calcium palladium germanide CaPd4Ge2 in P4_2/mnm, Au atom occupying a Pd lattice site (Au(Pd)), 1 in 16 by DFT-PBEsol => substitutional energy 0.54 eV
titanium manganese oxide TiMnO4 in P2_1/c, neutral O vacancy (V(O)) (next to 1 Mn and 2 Ti), 36-atom cell by DD-RSH-CAM => calculated gap between the highest occupied and lowest unoccupied levels 1.360 eV, maximum spin magnetic moment on a single atom 3.488 μ_B
ordered CdAl0.75Ga0.25AsS in R3m by DFT-PBEsol => shear modulus (VRH average) 28.43 GPa, E_VRH 74.58 GPa, C11 108.6 GPa, C12 44.83 GPa, C13 40.82 GPa, C33 124.4 GPa
LaAl2Ge2 in P-3m1, Cd substituting for Al, 1 in 12 by DFT-PBEsol => density of states within about 0.4 eV of the Fermi energy 0.351 states/eV per atom
intermetallic PdIn2 in C2/m, Sn atom occupying an In lattice site (Sn(In)) (11-fold site), 1 in 24 by MACE-MPA-0 (machine-learned potential) => substitutional energy -0.08 eV
TaRuCoZn in F-43m, (110) surface, 4.2 Å film by BLYP (remark: doubtful) => density of states within about 0.2 eV of the Fermi energy 0.947 states/eV per atom
magnesium bismuth fluoride MgBi2F12 in P-1, Cl atom occupying a F lattice site (Cl(F)) (site 4 of 6), 1 in 24 by GW (G0W0 from r²SCAN) => calculated gap between the highest occupied and lowest unoccupied levels 5.090 eV
Cd4Zn2S5Se in P1 by DFT-r2SCAN => reciprocal of the direction-averaged inverse hole effective mass 0.353 m₀, shear modulus (VRH average) 21.26 GPa, E_VRH 57.41 GPa, energy of mixing ΔE_mix (reference states: Zn6S5Se and Cd6S5Se, both in space group C222) 7.644 meV atom⁻¹, νH 0.350, vL (polycrystal) 4.398 km s⁻¹
lithium barium arsenide Li2BaAs2 in I4/mmm, Mg atom occupying a Li lattice site (Mg(Li)), 1 in 18 by HISS => maximum spin magnetic moment on a single atom 0.043 μ_B
Ti2ZnSn in P4/mmm, neutral Sn vacancy, 32-atom cell, from the pure elements by DFT-PBEsol => defect formation energy 3.15 eV
intermetallic LaRh6Sn4 in P-6m2 by optB88-vdW => density of states within about 0.4 eV of the Fermi energy 0.500 states/eV per atom
francium tantalum chloride Fr2TaCl6 in Fm-3m, (111) facet, 18.0 Å film by DFT-r2SCAN => density of states within about 0.2 eV of the Fermi energy 1.368 states/eV per atom